First-principles data

When the recoil ejection of H2O from the surface of m-HfO2(-111) bearing 2.3 nm⁻² terminal and 2.3 nm⁻² bridging OH, then dosed with 6.1 nm⁻² HF (H2O with no covalent bonds to the surface and its O outermost, kicked as a whole along the outward normal with 0.8847 eV, 1.31 nm² cell, 0 K, single trajectory) is calculated with r2SCAN molecular dynamics (remark: may be off, as the trajectory didn't conserve energy well), the kinetic energy of the H2O along the normal (at 17.8 fs) is 0.72 eV, the kinetic energy of the H2O along the normal (at 37.3 fs) is 0.49 eV, the kinetic energy of the H2O along the normal (at 61.3 fs) is 0.32 eV and the kinetic energy of the H2O along the normal (at 91.3 fs) is 0.22 eV.